DFT results

ωB97M-V/C-PCM//B3LYP-D4 predicts that HF-induced splitting of In(OH)2(H2O)-PH2 (InP model cluster) at its In–P bond under aqueous conditions (4 extra explicit H2O, [etchant] = 1 M, incoming ligand coordinates to the metal first) (remark: this method missed its lab check; includes the metal's uptake of water; the metal may hold too few waters) has a G_rel of the product complex (25 °C, reference: infinitely separated reactants) of -22.2 kJ mol⁻¹.
ωB97M-V/SMD//B3LYP-D4 gives NH4⁺-assisted Si–Ge cleavage by aqueous HF2⁻ in the Si(OH)3-GeH3 model of SiGe (reactants plus 3 explicit H2O, preformed etchant complex conc. 1 M, associative mechanism) (remark: this method missed its lab check) a G_rel of the product complex (25 °C, reference: infinitely separated reactants) of -90.4 kJ mol⁻¹.
PBE0-D3(BJ)/SMD//B3LYP-D4 predicts that the aqueous cleavage of the Al-O bond of Al(OH)F(H2O)-OAl(OH)2(H2O) (a cluster model of Al2O3) by acid hydrolysis with H3O⁺ (3 further explicit waters, etchant at 1 mol/L, hydrolysis) (remark: this method missed its lab check; includes the metal's uptake of water; the metal may hold too few waters; forms with a further bridge, which can be much lower, were left out) has a G_rel of the product complex (25 °C, reference: infinitely separated reactants) of -33.0 kJ mol⁻¹.
r2SCAN-D4/SMD//B3LYP-D4 predicts that the aqueous cleavage of the Si-Sb bond of Si(OH)3-SbH2 (a cluster model of antimony-doped silicon) by water (microsolvated by 3 additional waters, in pure water, associative channel) (remark: this method missed its lab check) has a G_rel of the product complex (25 °C, reference: infinitely separated reactants) of -68.2 kJ mol⁻¹.
LC-ωPBE-D3(BJ)/SMD//B3LYP-D4 gives the aqueous cleavage of the Si-O bond of SiF3-OSiH3 (a cluster model of SiO2) by HF2⁻ (4 further explicit waters, etchant at 1 mol/L, associative path) (remark: this method missed its lab check) a G_rel of the product complex (25 °C, reference: infinitely separated reactants) of -39.4 kJ mol⁻¹.
LC-ωPBE-D3(BJ)/SMD//B3LYP-D4 predicts that the hydrolysis of the Si–O bond of Si(CH3)2(OH)-OH (a low-k organosilicate cluster model) in aqueous solution (microsolvated by 3 additional waters, in pure water, associative channel) (remark: this method missed its lab check) has a G_rel of the product complex (25 °C, reference: infinitely separated reactants) of 13.2 kJ mol⁻¹.
LC-ωPBE-D3(BJ)/SMD//B3LYP-D4 predicts that Si-Si bond cleavage in SiH(SiH3)2-SiH3 (a cluster model of silicon) by OH⁻ in aqueous solution (with 4 extra explicit water molecules and 1 M etchant, via an associative route) (remark: this method missed its lab check) has a G_rel of the product complex (25 °C, reference: infinitely separated reactants) of -48.0 kJ mol⁻¹.
ωB97M-V/C-PCM//B3LYP-D4 predicts that the aqueous cleavage of the Si-N bond of SiF3-N(SiH3)2 (a cluster model of silicon nitride) by acid hydrolysis with H3O⁺ (4 further explicit waters, etchant at 1 mol/L, associative path) (remark: this method missed its lab check; probably too high, as the hydronium must stay beside the bond) has a G_rel of the product complex (25 °C, reference: infinitely separated reactants) of -0.8 kJ mol⁻¹.
LC-ωPBE-D3(BJ)/SMD//B3LYP-D4 predicts that the aqueous cleavage of the Si-O bond of Si(OH)-O at a corner of the cube Si8O12, whose other corners bear H (a cluster model of SiO2) by H3PO4 (3 further explicit waters, etchant at 1 mol/L, associative path) (remark: this method missed its lab check) has a G_rel of the product complex (25 °C, reference: infinitely separated reactants) of 23.6 kJ mol⁻¹.
LC-ωPBE-D3(BJ)/SMD//B3LYP-D4 predicts that the oxidative attack of H2O2 on the Si–Si bond of SiF3–SiH2F (a cluster representing silicon) in water (extra explicit H2O: 3, etchant: 1 mol/L, reaction type: multistep oxidation) (remark: this method missed its lab check) has a G_rel of the product complex (25 °C, reference: infinitely separated reactants) of -557.7 kJ mol⁻¹.
LC-ωPBE-D3(BJ)/SMD//B3LYP-D4 predicts that the aqueous cleavage of the Ge-O bond of Ge(OH)3-OGe(OH)3 (a cluster model of GeO2) by acid hydrolysis with H3O⁺ (1 further explicit water, etchant at 1 mol/L, associative path) (remark: this method missed its lab check; with so few waters the separated reactants lie too high, so the etchant seems too reactive) has a G_rel of the product complex (25 °C, reference: infinitely separated reactants) of 28.0 kJ mol⁻¹.
r2SCAN-D4/SMD//B3LYP-D4 predicts that Si-Ge bond oxidation in an aqueous medium with HO2⁻ as the oxidant (SiGe represented by a Si(OH)3-Ge(SiH3)3 cluster) (extra explicit H2O: 3, etchant: 1 mol/L, reaction type: multistep oxidation) (remark: this method missed its lab check) has a G_rel of the product complex (25 °C, reference: infinitely separated reactants) of -448.0 kJ mol⁻¹.
r2SCAN-D4/SMD//B3LYP-D4 predicts that cleavage of the In-O bond of an In(OH)2(H2O)-OGa(OH)2(H2O) model cluster (oxide of In, Ga, Zn or Sn, e.g. IGZO, ITO) by the anion HF2⁻ in water (3 extra explicit H2O, [etchant] = 1 M, incoming ligand coordinates to the metal first) (remark: this method missed its lab check; includes the metal's uptake of water; the metal may hold too few waters; forms with a further bridge, which can be much lower, were left out) has a G_rel of the product complex (25 °C, reference: infinitely separated reactants) of -69.2 kJ mol⁻¹.
ωB97M-V/SMD//B3LYP-D4 predicts that the Si-Si cleavage reaction between F⁻(aq) and the SiH2(SiH3)-SiH3 cluster model of silicon (with 6 extra explicit water molecules and 1 M etchant, via an associative route) (remark: this method missed its lab check) has a G_rel of the product complex (25 °C, reference: infinitely separated reactants) of -39.9 kJ mol⁻¹.